[HSE06@PBE] Hf3S4Se2 (space group #12), ultrathin sheet, 1L: VBM depth below vacuum = 6.32 eV
[PET-OMat-S (machine-learned potential)] Ag2Au3Cu7 (space group #115): enthalpy of formation = -0.01 eV per atom
[LDA] MoS8W3 (space group #8), ultrathin sheet, 2-layer stack (remark: doubtful): VBM depth below vacuum = 5.47 eV
[MACE-MPA-0 (machine-learned potential)] Ga-I (010), 19.1 Å thick layer: surface energy γ = 0.60 J m-2 [experiment: Ga (Cmce): mean surface energy 0.77 J/m² (293 K)]
[LAK] CaSrTe2 (110) (space group #123), 12.9 Å thick layer: VBM depth below vacuum = 4.84 eV
[GGA-PBE] AlGaN2 (space group #160): volume = 11.2 A^3/atom
[LDA] Cl4PdPt (space group #7), ultrathin sheet, 2-layer stack: calculated band gap Eg = 1.02 eV
[GGA-PBE] Mg3As2 (space group Pn-3m): effective mass of electrons = 0.09 mₑ